- orthorhombic thallium cadmium chloride [Pnma]: r²SCAN net magnetic moment μ 0.0 μB per atom
- monoclinic Cu11O6 [C2/m]: r²SCAN (remark: the magnetic order is undecided) net magnetic moment μ 0.0 μB per atom
- cubic ScAlSi [F-43m]: r²SCAN net magnetic moment μ 0.0 μB per atom
- cubic LiMnGe [F-43m]: PBE net magnetic moment μ 1.3 μB per atom
- rhombohedral Ta2Co3Ni [R-3m]: r²SCAN net magnetic moment μ 0.9 μB per atom
- orthorhombic RbLa2CuS6 [Imm2]: r2SCAN+rVV10 net magnetic moment μ 0.0 μB per atom
- triclinic KInSn2S6 [P1]: r2SCAN+rVV10 net magnetic moment μ 0.0 μB per atom
- tetragonal RbTl4F5 [I4/mmm]: HSEsol net magnetic moment μ 0.0 μB per atom
- trigonal Pb6Nb2S11 [P-3]: r²SCAN net magnetic moment μ 0.0 μB per atom
- tetragonal Cs2AuCrBr6 [I4/mmm]: r2SCAN+rVV10 net magnetic moment μ 0.0 μB per atom
- Cs3RhTl4 [Cccm]: r²SCAN net magnetic moment μ 0.0 μB per atom
- tetragonal magnesium tin nitride [I-42d]: r²SCAN net magnetic moment μ 0.0 μB per atom
- hexagonal TiCo6Ge6 [P6/mmm]: r²SCAN net magnetic moment μ 0.1 μB per atom
- tetragonal Tl2PbHgSe4 [I-42m]: r2SCAN+rVV10 net magnetic moment μ 0.0 μB per atom
- tetragonal K2CaP4O12 [I-4]: r²SCAN net magnetic moment μ 0.0 μB per atom
- cubic CrSeI [F-43m]: PBE net magnetic moment μ 1.0 μB per atom